Calculated properties

formula  system  theory  remark  E<sub>B</sub>(Ni 2p3/2) − E<sub>B</sub>(substrate Ni 2p3/2) [eV]  initial-state term of ΔE<sub>B</sub>(Ni 2p3/2) relative to the substrate line [eV]  final-state relaxation term in BE(Ni 2p3/2) − BE(substrate Ni 2p3/2) [eV]
bare Ni(111)  surface Ni atom (bonded to H and 9 Ni; level with the adsorbate-free surface's top heavy atom; one of 2 alike) beside reacted EtSH (split into C2H5S (on Ni) and H (on Ni)), coverage 1.20 per nm²  r2SCAN ΔSCF on r2SCAN+rVV10 geometries  its lab check passed, but had no case like this; other products may be lower; about the mean of a spin-split line  -0.19  -0.39  0.20